Within DFT (LDA), a HfSSe (Se-Hf-S from the bottom) on SnS2 bilayer with the SnS2 layer on AbC and the HfSSe layer on BcA sites (sites lettered from the bottom, anions in capitals, strained to a common lattice) (remark: not checked against measurements) is found to have a valence band edge Ev relative to the vacuum above the top surface of -5.773 eV and a CBM energy referenced to the top-surface vacuum level of -5.387 eV. A cobalt dopant on a hafnium site (Co_Hf) in monoclinic HfO2 (charge -2, 3 unpaired electrons, no free-carrier scattering, 1e20 defects/cm³, 300 K, relaxation-time approximation) was studied in HSE06 (partly with r2SCAN force constants) + T-matrix and Boltzmann transport (remark: the same calculation in r2SCAN missed its lab check on dopants that give free carriers; the defect's scattering is probably a little low; leaves out scattering by the defect's spin or reorientation; the host's anharmonic force constants fit less well than usual), where its upper cutoff frequency for 50% of the cumulative phonon thermal conductivity equals 2.2 THz and its Λph at 50% cumulative κph equals 38 nm. An O atom (neighbours Zn at 1.94 Å (which has 4 O), Zn at 2.08 Å (5 O), In at 2.12 Å (6 O)) in amorphous In-Ga-Zn oxide (In:Ga:Zn = 5:1:6) (defect-free, quenched sample 7, 1 eV broadening, energy scale calibrated to ZnO's measured peak) was studied in r2SCAN with half a core hole (remark: such values missed their lab check; a learned potential made the glass), where its O K-edge XANES peak energy (peak 5 of 5) equals 546.5 eV. Within r2SCAN+rVV10, the etch step (*Si)3CH + H2O(g) → (*Si)2CH2 + *Si(OH) (H2O breaking the C-Si back bond) on 4H-SiC(000-1) surface with each topmost C atom terminated by one H atom (0.98 nm² cell) (remark: on the hexagonally stacked one of this polytype's two terraces) is found to have a vacuum-referenced highest occupied eigenvalue of the slab prior to the step of -4.09 eV and a slab conduction band minimum (CBM) including surface states, relative to vacuum, before reaction of -1.16 eV. GeH3-H Ge-H oxidation by H2O2 with HCl, aqueous (3 further explicit waters, etchant at 1 mol/L, its parts already together, one-step oxidation) was studied in LC-ωPBE-D3(BJ)/SMD//B3LYP-D4 (remark: this method missed its lab check), where its Gibbs free energy of the reactant complex relative to the separated reactants at 25 °C equals 23.3 kJ/mol, its ΔG(separated reactants → TS, 25 °C) for concerted formation of Ge–O and H–O and cleavage of Ge–H and O–O equals 153.7 kJ/mol and its ΔG of the product complex vs. separated reactants (25 °C) equals -361.8 kJ/mol. wurtzite ZnO containing 8.33 at.% calcium relative to total cations ((0001) film at +3% biaxial strain, one quasi-random Zn44Ca4O48 cell, uniform polarization reversal through the layered hexagonal structure) was studied in HSE06 on r2SCAN+rVV10 geometries, where its calculated energy gap (at the transition state) equals 3.1 eV. Within DFT-r2SCAN, Sn on Ni's site in Ni2Si (space group Pnma) (the lowest of the inequivalent sites) is found to have a Sn Bader charge of 0.60 e, an atomic magnetic moment of tin of 0 μ_B, a defect relaxation volume of 13.2 Å³, a d_min(Sn-Ni) of 2.53 Å and a d_min(Sn-Si) of 2.61 Å. Within ωB97M-V/SMD//B3LYP-D4 with 12 explicit outer waters, the aqueous equilibrium [La(C2H3O2)(H2O)8]²⁺ ⇌ [La(C2H3O2)(OH)(H2O)7]⁺ + H⁺ (ligand, in any protonation state: acetate) (remark: this method missed its lab check; the method's mean absolute error on like measurements is 1.6 log units) is found to have an acid dissociation exponent at 25 °C of 8.8 and a ΔG° of reaction at 25 °C of 50.5 kJ/mol. substitutional P on the Ru site in amorphous Ru37Ta37N26 (mean over sites) was studied in DFT-r2SCAN (remark: not checked against measurements; a learned potential made the glass; only 1 site gave a value; sites were chosen for an easy hop of the host's atom), where its impurity–vacancy binding energy with a neighboring V_Ru (positive values mean attraction) equals 0.13 eV and its relative activation energy for vacancy hopping vs Ru (barrier difference less binding) equals -0.03 eV. gas-phase CH3OH activation by Co(CO)3 through oxidative addition to yield CoH(CH3O)(CO)3 was studied in transition-state theory with Eckart tunneling on r2SCAN-D4//ωB97X-D3(BJ) (remark: the same calculation in ωB97M-V missed its lab check on rates; may be far slower at low pressure), where its log10 of the high-pressure-limit rate constant (cm³ molecule⁻¹ s⁻¹) at 100 °C equals -22.8, its log10 of the high-pressure-limit rate constant (cm³ molecule⁻¹ s⁻¹) at 200 °C equals -20.9, its log10 of the high-pressure-limit rate constant (cm³ molecule⁻¹ s⁻¹) at 300 °C equals -19.6 and its log10 of the high-pressure-limit rate constant (cm³ molecule⁻¹ s⁻¹) at 400 °C equals -18.6. Within binary-encounter-Bethe (BEB) theory on G0W0 levels//ωB97X-D3(BJ), gaseous BF3 (name: boron trifluoride) (remark: not checked against measurements) is found to have an electron-impact ionisation rate coefficient for Maxwellian electrons at kT = 2 eV of 5.2e-18 m³/s, an electron-impact ionisation rate coefficient for Maxwellian electrons at kT = 3 eV of 1.2e-16 m³/s, an electron-impact ionisation rate coefficient for Maxwellian electrons at kT = 5 eV of 1.8e-15 m³/s and an electron-impact ionisation rate coefficient for Maxwellian electrons at kT = 10 eV of 1.7e-14 m³/s. Within LAK on r2SCAN geometries, an O atom (bonded to 2 In and 2 Ga; 2.58 Å from the defect) at an O vacancy (charge 0; the missing O was bonded to 3 In and 1 Ga; nearest metals In at 1.8 Å, In at 2.0 Å, Ga at 2.1 Å, In at 2.7 Å and Ga at 3.7 Å) in amorphous InGaO_x (In/Ga = 3/1) (remark: such values missed their lab check; a learned potential made the glass; it may ionize in a larger cell) is found to have a NQCC C_Q for ¹⁷O of 2.91 MHz.